Computed values

Ge(110) with a monolayer of H (one on each outermost Ge atom), etch step (*Ge)(*GeH)2Ge(CH3) + HF(g) → (*Ge)(*GeH)GeF(CH3) + *GeH2 (HF breaking the Ge-Ge chain bond), in-plane cell area of 1.36 nm² by r2SCAN+rVV10 => Ge-F distance at the transition state (a bond that the reaction forms) 2.66 Å, Ge-H distance at the transition state (a bond that the reaction forms) 1.67 Å, F-H distance at the transition state (a bond that the reaction breaks) 1.62 Å, Ge-Ge distance at the transition state (a bond that the reaction breaks) 2.95 Å, lower bound on the transition state's imaginary frequency 397 cm-1